First-principles data

| Crystal | Symmetry | Theory | Result |
|---|---|---|---|
| hexagonal InKO2 | P6_3/mmc | DFT-PBEsol | stiffness matrix element C33 164.8 GPa; stiffness matrix element C44 37.36 GPa; Poisson's ratio (Hill) 0.279; polycrystalline longitudinal sound velocity 5.482 km/s; vt (polycrystal) 3.038 km/s; Debye temperature from elastic wave velocities 414.4 K |
| rhombohedral Gd6O12Te | R-3 | DFT (r2SCAN) | stiffness matrix element C33 251.8 GPa; stiffness matrix element C44 72.87 GPa; max. atomic spin moment ms 6.901 μ_B; Poisson's ratio (Hill) 0.297; polycrystalline longitudinal sound velocity 5.574 km/s; vt (polycrystal) 2.995 km/s |
| hexagonal Cu3Ta4 | P6/mmm | DFT-PBEsol | stiffness matrix element C33 407.3 GPa; stiffness matrix element C44 77.08 GPa; Poisson's ratio (Hill) 0.302; polycrystalline longitudinal sound velocity 4.746 km/s; vt (polycrystal) 2.526 km/s; Debye temperature from elastic wave velocities 341.7 K |
| tetragonal Al3Co2Ti | P4/mmm | DFT-PBEsol | stiffness matrix element C33 210.2 GPa; stiffness matrix element C44 139.8 GPa; direction-averaged ωp 3.626 eV; ħω_p,ab 3.667 eV; intraband plasma frequency ωp (E ∥ c) 3.542 eV; orientation-averaged ρλ product 14.46 10⁻¹⁶ Ω m² |
| tetragonal AsS3Y4 | I4/mmm | DFT-PBEsol | stiffness matrix element C33 242.4 GPa; stiffness matrix element C44 31.63 GPa; Poisson's ratio (Hill) 0.269; polycrystalline longitudinal sound velocity 5.718 km/s; vt (polycrystal) 3.216 km/s; Debye temperature from elastic wave velocities 384.7 K |
| rhombohedral ordered Sc0.8Ga0.2N | R-3m | DFT-PBEsol | stiffness matrix element C33 434.9 GPa; stiffness matrix element C44 116.0 GPa; Poisson's ratio (Hill) 0.243; polycrystalline longitudinal sound velocity 8.944 km/s; vt (polycrystal) 5.214 km/s; Debye temperature from elastic wave velocities 779.3 K |
| tetragonal Ag2RuSc3 | P4/mmm | DFT-PBEsol | stiffness matrix element C33 135.6 GPa; stiffness matrix element C44 49.10 GPa; Poisson's ratio (Hill) 0.330; polycrystalline longitudinal sound velocity 4.856 km/s; vt (polycrystal) 2.447 km/s; Debye temperature from elastic wave velocities 311.0 K |
| tetragonal CdI4Li2 | I-42m | B3LYP+SOC | stiffness matrix element C33 13.68 GPa; stiffness matrix element C44 6.75 GPa; Poisson's ratio (Hill) 0.259; polycrystalline longitudinal sound velocity 1.951 km/s; vt (polycrystal) 1.113 km/s; Debye temperature from elastic wave velocities 106.8 K |
| KGeO6I | P312 | hybrid DFT (HSE06) | stiffness matrix element C33 53.98 GPa; stiffness matrix element C44 15.25 GPa; Poisson's ratio (Hill) 0.279; polycrystalline longitudinal sound velocity 5.055 km/s; vt (polycrystal) 2.798 km/s; Debye temperature from elastic wave velocities 378.1 K |
| Ni2B | P-62m | DFT-PBEsol | stiffness matrix element C33 304.6 GPa; stiffness matrix element C44 165.7 GPa; Poisson's ratio (Hill) 0.366; polycrystalline longitudinal sound velocity 6.844 km/s; vt (polycrystal) 3.144 km/s; Debye temperature from elastic wave velocities 513.9 K |
| rhombohedral Ca2Cu3Pt | R-3m | DFT-PBEsol | stiffness matrix element C33 164.8 GPa; stiffness matrix element C44 43.63 GPa; direction-averaged ωp 3.843 eV; ħω_p,ab 3.928 eV; intraband plasma frequency ωp (E ∥ c) 3.668 eV; orientation-averaged ρλ product 16.56 10⁻¹⁶ Ω m² |
| tetragonal AsCa4OP | I4mm | DFT-PBEsol | stiffness matrix element C33 109.2 GPa; stiffness matrix element C44 39.78 GPa; Poisson's ratio (Hill) 0.214; polycrystalline longitudinal sound velocity 6.253 km/s; vt (polycrystal) 3.774 km/s; Debye temperature from elastic wave velocities 446.0 K |
| cristobalite-type BO4P | I-4 | DFT (r2SCAN) | stiffness matrix element C33 177.9 GPa; stiffness matrix element C44 69.98 GPa; Poisson's ratio (Hill) 0.117; polycrystalline longitudinal sound velocity 7.377 km/s; vt (polycrystal) 4.859 km/s; Debye temperature from elastic wave velocities 722.6 K |
| tetragonal FeP2RhSr | I-4m2 | optB88-vdW | stiffness matrix element C33 105.0 GPa; stiffness matrix element C44 30.48 GPa; Poisson's ratio (Hill) 0.282; polycrystalline longitudinal sound velocity 5.218 km/s; vt (polycrystal) 2.875 km/s; Debye temperature from elastic wave velocities 365.9 K |
| tetragonal AuO2Rb5Te | P4/mmm | HISS | stiffness matrix element C33 49.17 GPa; stiffness matrix element C44 7.35 GPa; Poisson's ratio (Hill) 0.303; polycrystalline longitudinal sound velocity 2.912 km/s; vt (polycrystal) 1.548 km/s; Debye temperature from elastic wave velocities 159.4 K |
| tetragonal GeMoSi | P4/mmm | DFT-PBEsol | stiffness matrix element C33 436.4 GPa; stiffness matrix element C44 179.9 GPa; direction-averaged ωp 2.368 eV; ħω_p,ab 2.135 eV; intraband plasma frequency ωp (E ∥ c) 2.774 eV; orientation-averaged ρλ product 46.40 10⁻¹⁶ Ω m² |
| hexagonal BaCu3Pd2 | P6/mmm | DFT-PBEsol | stiffness matrix element C33 195.9 GPa; stiffness matrix element C44 52.22 GPa; direction-averaged ωp 4.733 eV; ħω_p,ab 4.761 eV; intraband plasma frequency ωp (E ∥ c) 4.675 eV; orientation-averaged ρλ product 15.37 10⁻¹⁶ Ω m² |
| hexagonal AgRbS | P-6m2 | DFT-PBEsol | stiffness matrix element C33 44.25 GPa; stiffness matrix element C44 14.21 GPa; Poisson's ratio (Hill) 0.278; polycrystalline longitudinal sound velocity 3.630 km/s; vt (polycrystal) 2.014 km/s; Debye temperature from elastic wave velocities 224.9 K |
| trigonal Ca2LaO3 | P-3m1 | DFT (r2SCAN) | stiffness matrix element C33 218.5 GPa; stiffness matrix element C44 80.12 GPa; Poisson's ratio (Hill) 0.243; polycrystalline longitudinal sound velocity 6.620 km/s; vt (polycrystal) 3.859 km/s; Debye temperature from elastic wave velocities 518.3 K |
| tetragonal CMn3Pt | P-4m2 | DFT-PBEsol | stiffness matrix element C33 371.1 GPa; stiffness matrix element C44 89.99 GPa; max. Γ phonon freq. (computed cell) 706.5 cm^-1; max. atomic spin moment ms 2.239 μ_B; Poisson's ratio (Hill) 0.247; polycrystalline longitudinal sound velocity 5.506 km/s |
| YNi2Si2 | I4/mmm | DFT-PBEsol | stiffness matrix element C33 240.8 GPa; stiffness matrix element C44 89.39 GPa; Poisson's ratio (Hill) 0.281; polycrystalline longitudinal sound velocity 6.466 km/s; vt (polycrystal) 3.570 km/s; Debye temperature from elastic wave velocities 485.1 K |
| Hf2Ta3N4 | P-3m1 | DFT-PBEsol | stiffness matrix element C33 470.2 GPa; stiffness matrix element C44 127.6 GPa; Poisson's ratio (Hill) 0.316; polycrystalline longitudinal sound velocity 5.601 km/s; vt (polycrystal) 2.906 km/s; Debye temperature from elastic wave velocities 425.6 K |
| tetragonal ClFRb | I4/mmm | DFT-PBEsol | stiffness matrix element C33 60.60 GPa; stiffness matrix element C44 4.56 GPa; Poisson's ratio (Hill) 0.316; polycrystalline longitudinal sound velocity 3.260 km/s; vt (polycrystal) 1.691 km/s; Debye temperature from elastic wave velocities 194.6 K |
| trigonal C3HfNbTa | P-3m1 | DFT-PBEsol | stiffness matrix element C33 552.5 GPa; stiffness matrix element C44 251.4 GPa; Poisson's ratio (Hill) 0.205; polycrystalline longitudinal sound velocity 7.108 km/s; vt (polycrystal) 4.328 km/s; Debye temperature from elastic wave velocities 633.3 K |